First-principles data

An O atom (in ClCrO2; bonded to Cr; accepting an H bond from O; one of 2 alike) of the adsorbed product of the step O-H* + CrO2Cl2 → O-CrO2Cl* + HCl on low-cristobalite SiO₂ (101) facet terminated by single silanols at 4.9/nm² (coverage 0.61 per nm²) was studied in r2SCAN+rVV10 (remark: the product may have lower forms), where its oxygen–chromium bond length equals 1.58 Å, its H···acceptor distance of the hydrogen bond accepted from O equals 2.05 Å and its vertical offset Δz from the highest non-H atom of the pre-adsorption surface equals 1.4 Å.